We ran DFT (PBEsol) on amorphous Ni48Al12O40 (melt-quenched, begun with parallel moments) (remark: its elements have begun to separate, so it may depend on the cell's size; a learned potential made the glass) and found that its density of states at the Fermi level is 0.75 states/(eV atom).
When an O atom (of a hydroxyl; neighbours In at 2.16 Å (which has 6 O), Zn at 2.21 Å (5 O), In at 2.27 Å (6 O); H at 0.993 Å; 0.99 Å from the defect) at interstitial H (charge -1; as a hydroxyl; nearest metals Zn at 2.4 Å, Ga at 2.4 Å, In at 2.6 Å, In at 2.8 Å and Zn at 3.0 Å) in amorphous indium gallium zinc oxide with an atomic ratio of In:Ga:Zn = 2:1:3 is calculated with r²SCAN ΔSCF (remark: a learned potential made the glass; metals trap two of the electrons, and in HSE06 such forms are almost never as stable as charge +1; without the cell's charged background, about 0.2 eV higher per unit of positive charge), the core-level O 1s binding-energy shift (relative to its element's mean in the defect-free film) is 0.99 eV.